{"compound": "O₅Se₂Zn", "space_group": "Pbcn, No. 60", "method": "HSE", "theoretical minimum direct band gap [eV]": 4.41, "theoretical E_gap with SO coupling [eV]": 4.40}
{"compound": "GaAlSb2", "space_group": "R3m", "method": "HSE", "theoretical minimum direct band gap [eV]": 1.05}
{"compound": "O₂SY₂", "space_group": "Immm, No. 71", "method": "HSE", "theoretical minimum direct band gap [eV]": 4.48}
{"compound": "CuO₃V", "space_group": "R3c, No. 161", "method": "r2SCAN+U", "theoretical minimum direct band gap [eV]": 1.07}